PbBiVO5 [P-1] | r2SCAN meta-GGA | electronic permittivity 4.84 | ionic permittivity 18.8 | refractive index 2.20 | birefringence 0.125 | reflectance below the gap 0.141 | electronic polarisability 17.3 Å³ per formula unit